According to LDA+SOC, CoCuCrS4 (P222) (remark: doubtful: it includes the strain energy of another functional's geometry) has an energy of mixing from Cu2CrS4 and Co2CrS4 in the P-42m structure of 33.61 meV/atom.